Simulation summary

LuSc2AlN4 in R3m / PET-OMAD-S (machine-learned potential) / compression modulus: 193 GPa
Sc₂GeTe in R3̄m / PET-MAD-S 1.6 (machine-learned potential) / compression modulus: 62 GPa
Co₂AlGe₂ in P3̄m1 / PET-OMat-S (machine-learned potential) / compression modulus: 141 GPa
Cd₂Hg₄TeS₃Se₂ in P1 / Stillinger-Weber (force field) / compression modulus: 57 GPa